Computed values

Q: What does PBEsol+DMFT give for the (110) surface of FeSi2 (Fm-3m) (3.8 Å film)?
A: The largest lasting moment of a d shell in the paramagnet is 0.301 μB, the largest instantaneous moment of a d shell is 1.708 μB and the mass enhancement of the quasiparticles is 1.423.

Task: estimate the PBEsol+DMFT result for the (100) facet of B2La2N3Ni2Y (I4/mmm) (3.6 Å thick film).
Answer: largest lasting moment of a d shell in the paramagnet 0.005 μB, largest instantaneous moment of a d shell 0.705 μB and mass enhancement of the quasiparticles 1.008

Task: estimate the PBEsol+DMFT result for a nickel-on-indium substitution (site 1 of 3) in In7Te10 (R32) (1 of 14 replaced).
Answer: largest lasting moment of a d shell in the paramagnet 0.687 μB and largest instantaneous moment of a d shell 1.048 μB

Q: What does PBEsol+DMFT give for a neutral vacancy on the palladium sublattice in F6HPd (C2/m) (32 atoms per supercell)?
A: The largest lasting moment of a d shell in the paramagnet is 0.691 μB and the largest instantaneous moment of a d shell is 1.421 μB.

Q: What does PBEsol+DMFT give for Nb2AlC MAX phase (P63/mmc)?
A: The largest lasting moment of a d shell in the paramagnet is 0.064 μB and the largest instantaneous moment of a d shell is 1.695 μB.

Task: estimate the PBEsol+DMFT result for HfO7Si2V (C2).
Answer: largest lasting moment of a d shell in the paramagnet 2.943 μB and largest instantaneous moment of a d shell 3.005 μB

Task: estimate the PBEsol+DMFT result for CuNiRhZn (F-43m).
Answer: largest lasting moment of a d shell in the paramagnet 0.323 μB and largest instantaneous moment of a d shell 1.077 μB

Q: What does PBEsol+DMFT give for a chromium-on-indium substitution in CuAu-type copper indium disulfide (1 of 8 replaced)?
A: The largest lasting moment of a d shell in the paramagnet is 3.748 μB and the largest instantaneous moment of a d shell is 3.913 μB.

Task: estimate the PBEsol+DMFT result for a neutral vacancy on the nickel sublattice in B2Mg2NiRh5 (P4/mbm) (40 atoms per supercell).
Answer: largest lasting moment of a d shell in the paramagnet 0.801 μB and largest instantaneous moment of a d shell 1.181 μB

Task: estimate the PBEsol+DMFT result for the (010) surface of CaScNi2Al4 (Amm2) (4.0 Å film).
Answer: largest lasting moment of a d shell in the paramagnet 0.061 μB, largest instantaneous moment of a d shell 0.947 μB and mass enhancement of the quasiparticles 1.077

Q: What does PBEsol+DMFT give for a manganese-on-copper substitution in CuNa5O2S (P4/mmm) (1 of 4 replaced)?
A: The largest lasting moment of a d shell in the paramagnet is 4.256 μB and the largest instantaneous moment of a d shell is 4.330 μB.

Task: estimate the PBEsol+DMFT result for the (100) facet of CoFeNi3 (I4mm) (3.7 Å thick film).
Answer: largest lasting moment of a d shell in the paramagnet 2.625 μB and largest instantaneous moment of a d shell 2.824 μB

Task: estimate the PBEsol+DMFT result for the (11-20) facet of F2TlV (R-3m) (4.9 Å thick film).
Answer: largest lasting moment of a d shell in the paramagnet 2.964 μB and largest instantaneous moment of a d shell 3.000 μB

Task: estimate the PBEsol+DMFT result for a titanium-on-chromium substitution in Cr4MgMnSe8 (I-4m2) (1 of 8 replaced).
Answer: largest lasting moment of a d shell in the paramagnet 4.752 μB and largest instantaneous moment of a d shell 4.780 μB

Task: estimate the PBEsol+DMFT result for Ag3Bi2CuO8 (P-1).
Answer: largest lasting moment of a d shell in the paramagnet 0.000 μB and largest instantaneous moment of a d shell 0.267 μB

Q: What does PBEsol+DMFT give for Ag substituting for Ga in D019 Fe3Ga (P63/mmc) (1 in 6)?
A: The largest lasting moment of a d shell in the paramagnet is 1.607 μB and the largest instantaneous moment of a d shell is 2.255 μB.

Task: estimate the PBEsol+DMFT result for GaHfMgRh (F-43m).
Answer: largest lasting moment of a d shell in the paramagnet 0.067 μB, largest instantaneous moment of a d shell 1.179 μB and mass enhancement of the quasiparticles 1.050

Q: What does PBEsol+DMFT give for a bismuth-on-strontium substitution in FeN3Sr3 (P63/m) (1 of 12 replaced)?
A: The largest lasting moment of a d shell in the paramagnet is 2.114 μB and the largest instantaneous moment of a d shell is 2.506 μB.

Task: estimate the PBEsol+DMFT result for the (100) facet of LaMn2NSi (Cmcm) (5.7 Å thick film) (remark: not the ground state).
Answer: largest lasting moment of a d shell in the paramagnet 3.008 μB and largest instantaneous moment of a d shell 3.308 μB

Q: What does PBEsol+DMFT give for an iron-on-nickel substitution (site 1 of 2) in CdCs4F12Ni3 (R-3m) (1 of 6 replaced)?
A: The largest lasting moment of a d shell in the paramagnet is 3.902 μB and the largest instantaneous moment of a d shell is 3.914 μB.

Q: What does PBEsol+DMFT give for kapellasite (Cl2Cu3H6O6Zn)?
A: The largest lasting moment of a d shell in the paramagnet is 0.879 μB and the largest instantaneous moment of a d shell is 0.947 μB.

Q: What does PBEsol+DMFT give for a (110) slab of Au8Cu2Mn (thickness ≈ 8 Å, indices referred to the ordered cell, Hg substituted for the outermost Au)?
A: The largest lasting moment of a d shell in the paramagnet is 3.889 μB and the largest instantaneous moment of a d shell is 3.964 μB.

Q: What does PBEsol+DMFT give for Cu substituting for Pd in PbPdF4 (I4/mcm) (1 in 4) (remark: doubtful: the run may have ended in a false, metastable or unconverged electronic or spin state)?
A: The largest lasting moment of a d shell in the paramagnet is 1.834 μB and the largest instantaneous moment of a d shell is 1.876 μB.

Q: What does PBEsol+DMFT give for vanadium(IV) telluride (P-3m1)?
A: The largest lasting moment of a d shell in the paramagnet is 1.234 μB and the largest instantaneous moment of a d shell is 2.208 μB.